First-principles data

r²SCAN on HSE06 geometries gives B on Al's site next to Li on Al's site in wurtzite AlN (space group P63mc) (charge -1, spin 1/2, about C1 symmetry, nucleus: Al with 4 N at 1.88 to 1.93 Å, 4.31 Å from the atom with the most spin) (remark: the isotropic part lacks core polarization) an a_iso(²⁷Al) of 9.65 MHz and a ²⁷Al anisotropic hyperfine constant b (A∥ = a + 2b) of 2.92 MHz.